[DD-RSH-CAM] Al8SbAs7 (F-43m), Se_Sb defect, ordered phase of the alloy: shortest Se–Al bond length, q = +1 = 2.53 Å, displacement of Se from the lattice site in charge state +1 = 0.01 Å
[DFT (r2SCAN)] InAl7N8 (Cm), Se_N defect, ordered alloy, Wyckoff position 2a, coordinated by 4 Al at an average distance of 1.94 Å (remark: this charge state isn't settled): shortest Se–Al bond length, q = 0 = 2.32 Å, displacement of Se from the lattice site in charge state 0 = 0.14 Å